Computed values

Calculations on interstitial H near the interface of amorphous HfO2 on amorphous SiO2 (0.1 Å into the amorphous HfO2 from interface 1, bonded to 1 O at charge +1, bonded to 1 Si at charge -1) with HISS (remark: one site in one model; shallow levels aren't counted; includes a wider rearrangement of the stack) yield a stable charge state at the VBM of amorphous HfO2 of 1 e and a stable charge state with the Fermi level at the conduction band minimum of a-HfO2 of -1 e.